Simulation summary

Task: estimate the HISS result for the (010) YSbS3 surface (#11) (12.2 Å film).
Answer: EA 3.2 eV

Q: What does HSE06 give for the (110) WSc surface (#129) (9.1 Å film) (remark: doubtful: it includes the strain energy of another functional's geometry)?
A: The surface formation energy is 1.9 J/m^2.

Task: estimate the BEEF-vdW result for In substituting for Ga in Mn2ZnGa (P4/mmm) (1 in 8).
Answer: electronic DOS in a window of about ±0.4 eV centered on the Fermi energy 0.630 states/eV per atom, spin polarization near the Fermi level -42.00 %, total magnetic moment per cell 45.83 μB and largest local magnetic moment (spin contribution) 2.940 μB

Task: estimate the PET-OMat-S (machine-learned potential) result for Al2B5N7 (#160).
Answer: bulk elastic modulus 284 GPa

Q: What does LDA give for SnNi5Se2 (#139)?
A: The electronic DOS in a window of about ±0.2 eV centered on the Fermi energy is 0.540 states/eV per atom.

Q: What does DD-RSH-CAM give for a neutral Ba vacancy in BaLaCuS2Se (Cmcm) (36-atom cell)?
A: The total magnetic moment per cell is 2 μB and the largest local magnetic moment (spin contribution) is 0.830 μB.

Q: What does PBEsol give for a neutral Cd vacancy (site 1 of 3) in Cd6SSe2Te3 (P-4m2) (24-atom cell, from the pure elements) (remark: doubtful: the cell, or its vacuum, may be too small for this result)?
A: The energy of formation is 2.3 eV.

Task: estimate the PBEsol result for neutral antisite B on the Ni sublattice (B_Ni) (site 2 of 3) in Ni7B3 (#186) (40-atom cell).
Answer: electronic DOS in a window of about ±0.4 eV centered on the Fermi energy 0.635 states/eV per atom

Task: estimate the BEEF-vdW result for a neutral missing Ir atom (v_Ir) in Ga4Rh2IrSr (#166) (32-atom cell).
Answer: electronic DOS in a window of about ±0.4 eV centered on the Fermi energy 0.405 states/eV per atom

Q: What does r2SCAN+rVV10 give for a 2D sheet of YHBrI (#164) (2 layers)?
A: The m_e* is 1.46 m_e.

Task: estimate the PBEsol result for the (111) SnIn3 surface (#221) (13.6 Å film).
Answer: work function φ 4.0 eV

Q: What does r2SCAN give for Zn5CdS4Te2 (#156)?
A: The computed largest gap near E_F is 0.648 eV and the computed HOMO-LUMO gap is 0.648 eV.

Task: estimate the HSE06 result for SnAg2RaS4 (#23).
Answer: mean atomic volume 27 Å3/atom

Q: What does optB88-vdW give for Fe6GeGa (#187)?
A: The magnetic moment is 1.5 Bohr magnetons per atom.

Task: estimate the WC result for Cu at the Rh position (Cu_Rh) in Rh4TiMg3 (#123) (1 in 16) (remark: doubtful: it includes the strain energy of another functional's geometry).
Answer: substitutional energy 0.7 eV

Q: What does r2SCAN+SOC give for the (010) La2S3 surface (#12) (12.6 Å film) (remark: doubtful: it includes the strain energy of another functional's geometry)?
A: The surface formation energy is 0.4 J/m^2.

Task: estimate the PBEsol result for the (100) surface of LaPtAlSi2 (I4mm) (8.7 Å film).
Answer: electronic DOS in a window of about ±0.2 eV centered on the Fermi energy 0.409 states/eV per atom

Q: What does HSE06 give for the (11-20) BiCa2S surface (#166) (4.0 Å film) (remark: doubtful: it includes the strain energy of another functional's geometry)?
A: The surface formation energy is 0.6 J/m^2.

Q: What does HSE06 give for Te at the Se position (Te_Se) (site 2 of 3) in BiY6Se5 (#12) (1 in 15)?
A: The electronic DOS in a window of about ±0.4 eV centered on the Fermi energy is 0.377 states/eV per atom.

Task: estimate the HSE06 result for a neutral N vacancy (site 2 of 3) in Ta4Nb4CN3 (P3m1) (48-atom cell).
Answer: electronic DOS in a window of about ±0.4 eV centered on the Fermi energy 0.393 states/eV per atom

Task: estimate the r2SCAN result for the (10-10) Co2Fe7 surface (#164) (3.4 Å film).
Answer: work function φ 4.0 eV

Task: estimate the r2SCAN+rVV10 result for a neutral Zr vacancy in ZrMnPt2 (P4/mmm) (32-atom cell, from the pure elements) (remark: doubtful: it includes the strain energy of another functional's geometry).
Answer: energy of formation 2.3 eV

Task: estimate the r2SCAN result for the (010) surface of Ga2Ti2O7 (P21/c) (14.7 Å film).
Answer: EA 4.1 eV

Task: estimate the HSE06 result for Al at the Ge position (Al_Ge) (site 1 of 3) in RhGe4 (#152) (1 in 24).
Answer: electronic DOS in a window of about ±0.4 eV centered on the Fermi energy 0.196 states/eV per atom

Q: What does r2SCAN+rVV10 give for a sheet of MgAu2F8 (C2/m) (2 layers)?
A: The E_vac − E_VBM is 8.4 eV.

Q: What does PBEsol+DMFT give for Re substituting for Fe in Fe3Ge (Pm-3m) (16.7% Re)?
A: The long-time d-shell moment in the paramagnet (maximum over sites) is 1.762 μB and the instantaneous d-shell moment (maximum over sites) is 2.300 μB.

Task: estimate the r2SCAN+SOC result for Bi substituting for Zr (8-fold site) in Mn5Si3-type Zr5Si3 (P63/mcm) (1 in 20).
Answer: substitutional energy 3.5 eV

Q: What does HSE06 give for BaSrPt2Te2 (Imm2)?
A: The E_f is -1.3 eV per atom.

Task: estimate the PBEsol result for Pt at the Ni position (Pt_Ni) (site 2 of 3) in Ni6Fe5Mn (#123) (8.33% Pt).
Answer: electronic DOS in a window of about ±0.4 eV centered on the Fermi energy 0.936 states/eV per atom, spin polarization near the Fermi level -5.84 %, total magnetic moment per cell 35.33 μB and largest local magnetic moment (spin contribution) 2.610 μB

Q: What does PBEsol give for PtIrCaSi2 (#129)?
A: The C33 is 220.2 GPa, the C44 is 61.51 GPa, the VRH Poisson's ratio is 0.317, the polycrystalline longitudinal sound velocity is 5.005 km/s, the transverse elastic wave velocity in the polycrystal is 2.589 km/s and the θ_D from elastic constants is 337.0 K.

Task: estimate the PBEsol result for the (001) AgRu5Sc6 surface (#71) (6.7 Å film).
Answer: work function φ 4.3 eV

Q: What does BLYP give for In at the Au position (In_Au) in AuBaGe (#194) (1 in 8) (remark: doubtful: it includes the strain energy of another functional's geometry)?
A: The substitutional energy is 0.2 eV.